At the r²SCAN level, orthorhombic Sr4Au3Zn (Pmm2) shows a density of 7.00 g/cm³, an energy above competing phases of 4 meV/atom, a cohesive energy of 3.03 eV/atom and a states at Fermi level of 0.55 per eV per atom.
According to HSE, monoclinic TiO(SO4) (C2/c) has a calculated band gap of 4.33 eV.
At the r²SCAN level, rhombohedral Er4S3 (R-3m) (remark: 4f moments left out) shows a magnetic moment of 0.00 μB per atom.
At the r2SCAN+U level, monoclinic Cu2NiSiO5 (C2/m) shows a density of 4.82 g/cm³ and an energy above competing phases of 42 meV/atom.
At the the RPA on formation and cohesion (on r2SCAN's orbitals) level, CaAgGa (P-6m2) shows a formation energy by the RPA of -0.35 eV per atom and a cohesive energy by the RPA of 2.69 eV per atom.
According to r²SCAN, a monoclinic Na2CrF4(10-2) slab (P21/c) has an ionization energy of 2.91 eV.
At the r²SCAN level, interstitial oxygen in hexagonal Ni2Si3 (P63/mmc) shows a volume that one added O atom takes up of 10.4 Å³ and a change of the cell's net moment with one O atom added of 0.00 μB.
At the G0W0@r2SCAN level, monoclinic NaCaMgAlSi4O12 (C2) shows a calculated band gap by G0W0 of 8.83 eV.
According to r²SCAN, a monoclinic V2Cu(10-1) slab (P21/m) has a work function of 3.81 eV.
At the r²SCAN level, Zr9TiIn2 (P4/mmm) shows a bulk modulus of 99 GPa.
At the r²SCAN level, YBi12O20 (I23) shows a volume of 16.1 Å³ per atom.
According to r2SCAN+U, monoclinic Ca2VO3 (C2/m) has a bulk modulus of 135 GPa.
At the r²SCAN level, monoclinic Ba5CdTa36O96 (C2) shows a density of 8.17 g/cm³, an energy above competing phases of 10 meV/atom and a cohesive energy of 7.25 eV/atom.
According to r²SCAN, triclinic NiSi15(CN2)8N16 (P1) (remark: the magnetic order is undecided) has a magnetic moment of 0.00 μB per atom.
At the r²SCAN level, orthorhombic Ca3Pt2Bi3 (Cmcm) shows a shear modulus of 26 GPa and a Young's modulus of 69 GPa.
According to r2SCAN+rVV10, a cubic Sr2AlSbO6(100) slab (Fm-3m) has a surface energy of 1.61 J/m².